Y3IrO6 (space group R-3)
functional: the study of doping limits (r2SCAN, against HSE06's band edges)
p-type doping limit above the valence-band top: -1.34 eV
n-type doping limit below the conduction-band bottom: 2.89 eV

KInGe4Se6S4 (space group I-4)
functional: the study of doping limits (r2SCAN+rVV10, against HSE06's band edges)
p-type doping limit above the valence-band top: 1.19 eV
n-type doping limit below the conduction-band bottom: 1.06 eV
lower doping limit: 1.06 eV

trigonal InGa3Te4 (space group P3m1)
functional: the study of doping limits (r2SCAN+rVV10, against HSE06's band edges)
p-type doping limit above the valence-band top: -0.69 eV

cubic Cd4SeS3 (space group Pm-3m)
functional: the study of doping limits (r2SCAN+rVV10, against HSE06's band edges)
p-type doping limit above the valence-band top: 0.03 eV
n-type doping limit below the conduction-band bottom: -0.99 eV

Sm4Cd2PdPtO12 (space group P-1)
functional: the study of doping limits (r2SCAN, against HSE06's band edges)
p-type doping limit above the valence-band top: 0.72 eV
n-type doping limit below the conduction-band bottom: 1.02 eV
lower doping limit: 0.72 eV

trigonal BSe (boron monoselenide) (space group P-3m1)
functional: the study of doping limits (r2SCAN+rVV10, against HSE06's band edges)
p-type doping limit above the valence-band top: -1.85 eV
n-type doping limit below the conduction-band bottom: 0.12 eV

orthorhombic SrNb2Se4 (space group P212121)
functional: the study of doping limits (r2SCAN+rVV10, against HSE06's band edges)
p-type doping limit above the valence-band top: -1.31 eV
n-type doping limit below the conduction-band bottom: 1.08 eV

Cd3TeO6 (space group R-3)
functional: the study of doping limits (r2SCAN, against HSE06's band edges)
p-type doping limit above the valence-band top: 0.89 eV
n-type doping limit below the conduction-band bottom: -1.29 eV

trigonal WMoTeSe3 (space group P3m1)
functional: the study of doping limits (r2SCAN+rVV10, against HSE06's band edges)
p-type doping limit above the valence-band top: -1.23 eV
n-type doping limit below the conduction-band bottom: -1.16 eV

hexagonal MoTeSe (space group P-6m2)
functional: the study of doping limits (r2SCAN+rVV10, against HSE06's band edges)
p-type doping limit above the valence-band top: -1.19 eV
n-type doping limit below the conduction-band bottom: -1.34 eV

tetragonal GaSbO4 (gallium antimonate) (space group I41md)
functional: the study of doping limits (r2SCAN, against HSE06's band edges)
p-type doping limit above the valence-band top: 1.69 eV
n-type doping limit below the conduction-band bottom: -0.73 eV

orthorhombic NaMg2GaTe4 (space group Pmn21)
functional: the study of doping limits (r2SCAN+rVV10, against HSE06's band edges)
p-type doping limit above the valence-band top: 0.91 eV
n-type doping limit below the conduction-band bottom: 1.05 eV
lower doping limit: 0.91 eV

cubic OsSeS (space group P213)
functional: the study of doping limits (r2SCAN, against HSE06's band edges)
p-type doping limit above the valence-band top: -0.35 eV
n-type doping limit below the conduction-band bottom: -1.51 eV

monoclinic AgAu2Sc6Ga3O15 (space group Cm)
functional: the study of doping limits (r2SCAN, against HSE06's band edges)
p-type doping limit above the valence-band top: -0.85 eV
n-type doping limit below the conduction-band bottom: 1.84 eV

trigonal MgZn3TeS3 (space group P3m1)
functional: the study of doping limits (r2SCAN+rVV10, against HSE06's band edges)
p-type doping limit above the valence-band top: -1.14 eV
n-type doping limit below the conduction-band bottom: -0.04 eV

BP (space group P42/mnm)
functional: the study of doping limits (r2SCAN+rVV10, against HSE06's band edges)
p-type doping limit above the valence-band top: -0.99 eV
n-type doping limit below the conduction-band bottom: -1.43 eV

orthorhombic In3GaO6 (space group Pna21)
functional: the study of doping limits (r2SCAN, against HSE06's band edges)
p-type doping limit above the valence-band top: 1.26 eV
n-type doping limit below the conduction-band bottom: -1.69 eV

rhombohedral Zn3(IO6)(IO3) (space group R3)
functional: the study of doping limits (r2SCAN+rVV10, against HSE06's band edges)
p-type doping limit above the valence-band top: 1.65 eV

RbTaW4S10 (space group Amm2)
functional: the study of doping limits (r2SCAN+rVV10, against HSE06's band edges)
p-type doping limit above the valence-band top: 0.61 eV
n-type doping limit below the conduction-band bottom: 0.70 eV
lower doping limit: 0.61 eV

orthorhombic Cu5Sc3In2O10 (space group C2221)
functional: the study of doping limits (r2SCAN, against HSE06's band edges)
p-type doping limit above the valence-band top: -0.31 eV

Cs2DyLuSe2S2 (space group Pm)
functional: the study of doping limits (r2SCAN+rVV10, against HSE06's band edges)
p-type doping limit above the valence-band top: -0.30 eV
n-type doping limit below the conduction-band bottom: -0.71 eV
higher doping limit: -0.30 eV

orthorhombic RuOsSi4 (space group Cmce)
functional: the study of doping limits (r2SCAN, against HSE06's band edges)
p-type doping limit above the valence-band top: -0.56 eV
n-type doping limit below the conduction-band bottom: -0.04 eV

rhombohedral Cs8Li4Ge12SbAs3 (space group R3)
functional: the study of doping limits (r2SCAN, against HSE06's band edges)
p-type doping limit above the valence-band top: 0.54 eV
n-type doping limit below the conduction-band bottom: 0.87 eV
lower doping limit: 0.54 eV

ZnGaPS (space group R3m)
functional: the study of doping limits (r2SCAN, against HSE06's band edges)
p-type doping limit above the valence-band top: 0.11 eV
n-type doping limit below the conduction-band bottom: 0.71 eV